Simulation summary

Formula  Space group  Case  Method  Remark  Result
SrLiCuO2  No. 74  1/1 SL  DFT (PBEsol)  doubtful: two programs disagree under PBEsol  calculated band gap 1.93 eV
Pd3Pt3Cu4  No. 13  2/2 SL  DFT (PBEsol)  -  bulk modulus 214 GPa